Calculated properties

We ran PET-OMat-S (machine-learned potential) on TiNiGe (space group P-6m2) and found that its volume is 13.9 Å³ per atom.

When CuF2O3W (space group P2_1/m) is calculated with PBEsol+U, the net magnetization is 0.14 μB/atom.

When C9H6AuClN3PS3 (space group P-1) (at 6 GPa) is calculated with BLYP+D3(BJ), the directionally averaged hole effective mass (harmonic mean) is 1.460 m0.

We ran EAM (force field) on Co2FeNi (space group P4/mmm) and found that its volume is 11.2 Å³ per atom.